## F-43m InAs containing 2.8×10²⁰ cm⁻³ of B_In defects (1.56% of In sites), without spin-orbit coupling, r2SCAN+rVV10 cell size and shape kept as before doping, periodically spaced neutral dopants
r²SCAN results
remark: not checked against measurements
dopant scattering potential for electrons (rms matrix element times cell volume, between states 0.45 Å⁻¹ apart and 1.25 eV from the band edge): 200 eV Å³